Computed values

cubic AlV6As [Pm-3, #200]
functional: SevenNet-l3i5 (machine-learned potential)
min. optical phonon freq. at Γ (imag. as negative): 140.0 1/cm

trigonal InAuBaAs2 [P3m1, #156], +3% uniaxial strain along [0001]
functional: DFT-PBEsol
min. optical phonon freq. at Γ (imag. as negative): 38.54 1/cm

trigonal AlNbTiC [P-3m1, #164], +1.5% biaxial strain in the (0001) plane
functional: PET-MAD-S 1.6 (machine-learned potential)
strain-induced change in total energy: 5.884 meV atom⁻¹
mean in-plane stress (negative in compression): 4.419 GPa

monoclinic Al3PAsSb [Cm, #8]
functional: PET-OMat-S (machine-learned potential)
min. optical phonon freq. at Γ (imag. as negative): 45.36 1/cm

V2HfSi [Fm-3m]
functional: r2SCAN+rVV10
remark: doubtful
electronic density of states near the Fermi level (within about 0.2 eV): 0.855 states/eV per atom
avg. Fermi velocity vF: 2.005 10⁵ m/s

HfNbGe2O8 [P-4m2], at 4.5 GPa
functional: DFT-PBE
electronic density of states near the Fermi level (within about 0.4 eV): 0.178 states/eV per atom

orthorhombic SnSiO4 [Cmmm, #65], -1.6% uniaxial strain along [100]
functional: rigid-ion Morse (force field)
mean atomic volume: 10 Å^3/atom

tetragonal ZrHf3O8 [P-4m2, #115], +2.4% biaxial strain in the (001) plane
functional: DFT-PBE
strain-induced change in total energy: 21.35 meV atom⁻¹
mean in-plane stress (negative in compression): 12.45 GPa

orthorhombic Zn2CdTe3 [C222_1, #20]
functional: DFT-r2SCAN
mean atomic volume: 31 Å^3/atom

tetragonal Ni3Mn2Fe [P4mm, #99]
functional: MACE-MPA-0 (machine-learned potential)
bulk modulus B: 134 GPa

monoclinic SnGeS2 [Pm, #6]
functional: DFT-PBEsol
hole effective mass (harmonic mean over directions): 0.245 m_0
VRH shear modulus G: 26.24 GPa
Hill Young's modulus EH: 65.97 GPa
VRH Poisson's ratio: 0.257
vL (polycrystal): 4.007 km/s

rhombohedral GaScO3 [R3c, #161], at 10 GPa
functional: GW (G0W0@PBE)
theoretical energy gap: 5.9 eV